{"compound": "La2Pd4CuGa3", "space_group": "P-4m2", "method": "r²SCAN", "calculated bandgap [eV]": 0.00}
{"compound": "LaZr", "space_group": "Pm-3m", "system": "on the lattice of LaIn", "method": "r²SCAN", "average nearest-neighbor distance [Å]": 3.427, "mean distance d_avg of the 8 nearest atoms from the Zr site [Å]": 3.427}
{"compound": "CoNiCu4Al4", "space_group": "Cm", "system": "at 4.5 GPa", "method": "vdW-DF3-opt1", "calculated bandgap [eV]": 0.00}
{"compound": "Cs2U2O7", "space_group": "C2/m", "system": "+2.25% biaxial strain in the (001) plane, other dimensions held", "method": "B3PW91", "calculated direct band gap [eV]": 3.746}